DFT results

AlCu₄Sc₅, thin (101)-oriented layer, about 13 Å thick ({510} on the underlying cubic axes), with Au for the outermost Cu by GAM (remark: doubtful) -> work function 3.63 eV
InNi₂Np₂ (100) (space group P4/mbm), 10.5 Å film by DFT (r2SCAN) (remark: not the ground state) -> work function 3.06 eV
V₂Ti₂C₃N (112̄0) (space group R3̄m), 4.4 Å film by hybrid DFT (HSE06) -> work function 4.02 eV
TiCuGe (010) (space group Pnma), 5.7 Å film by DFT-PBEsol -> work function 4.50 eV
Au₈Pd₂Y, thin (100)-oriented layer, about 7 Å thick (on the ordered crystal's own axes), with Cu for the outermost Au by MVS (remark: doubtful) -> work function 4.45 eV
HfZrGa2 (space group I-4m2), (001) surface, 10.1 Å film by hybrid DFT (HSE06) -> work function 3.07 eV
NiCuTe, (001) film, about 12 Å thick (on the ordered crystal's own axes), with Mn for the outermost Cu by DFT-PBEsol -> work function 4.00 eV
AlAg₂Mn₂S₆, thin (010)-oriented layer, about 10 Å thick (on the ordered crystal's own axes), with Se for the outermost S by DFT (r2SCAN) -> work function 5.51 eV
HgBi2 (space group P-3m1), (10-10) surface, 11.7 Å film by DFT-PBEsol -> work function 4.04 eV
chromium diarsenide (010) (space group Cmc2₁), 5.7 Å film by r2SCAN+SOC (remark: doubtful: the cells may be in different spin or electronic states, so their differences needn't come from the stated change) -> work function 5.09 eV
InZnScMg (110) (space group F4̄3m), 12.0 Å film by hybrid DFT (HSE06) -> work function 4.18 eV
Ag2Zn8Ga (space group C2/m), (001) surface, 12.7 Å film by DFT (r2SCAN) -> work function 4.33 eV
CuAu₅ (100) (space group Cmmm), 9.8 Å film by HSE12s -> work function 4.80 eV
HfZr3NbN5 (space group I4mm), (110) surface, 6.8 Å film by hybrid DFT (HSE06) -> work function 2.15 eV
copper metagermanate, neutral copper vacancy (VCu) in a sheet, 30-atom cell by GAM (remark: not the ground state; doubtful) -> work function 6.84 eV
Fe₅O₈ (110) (space group C2/m), 14.3 Å film by DFT-PBEsol -> work function 5.59 eV
CuPt₂ (001) (space group I4/mmm), 16.7 Å film by DFT (r2SCAN) -> work function 5.72 eV
AgAuScY, thin (110)-oriented layer, about 10 Å thick by DFT-PBEsol -> work function 3.43 eV
TiVMo2N4 (space group P-6m2), (11-20) surface, 4.2 Å film by hybrid DFT (HSE06) -> work function 3.83 eV
InTi₈ (100) (space group I4/mmm), 4.4 Å film by hybrid DFT (HSE06) -> work function 3.36 eV
TcCs₂Br₄I₂ (101) (space group I4/mmm), 12.4 Å film by MS-PBEl -> work function 5.04 eV
Bi₃SnAu₃ (0001) (space group R3̄), 11.3 Å film by PBEsol+D3(BJ) -> work function 4.26 eV
paramontroseite vanadium(IV) oxide (100), 4.6 Å film by WC -> work function 5.40 eV [lab value: VO2 (P21/c): work function 4.81 eV]
Ga₂ZnAu₂ (0001) (space group P3̄m1), 15.8 Å film by TASK (remark: doubtful: the k-mesh, or the interpolation on it, may be too coarse) -> work function 4.41 eV